First-principles data

## amorphous InGaZnO4, H atom (neighbours Zn at 1.72 Å (which has 3 O), Zn at 1.81 Å (4 O); nearest O at 2.46 and 2.49 Å; H at 2.21 Å) with the most spin in its sphere at an O vacancy holding two H (charge +1; as two H on metals; the missing O was bonded to 1 Ga and 3 Zn; nearest metals Zn at 1.8 Å, Zn at 1.9 Å, Zn at 2.6 Å, Ga at 3.1 Å and In at 3.4 Å)
DFT-r2SCAN results
remark: a learned potential made the glass; the structure isn't a minimum in HSE06; this form is never the stable one in HSE06
A_iso(¹H): 717 MHz
principal value of A(¹H) with the smallest magnitude: 716 MHz
intermediate-magnitude principal value of the ¹H hyperfine tensor: 718 MHz
A_max(¹H) (hyperfine principal value of largest magnitude): 718 MHz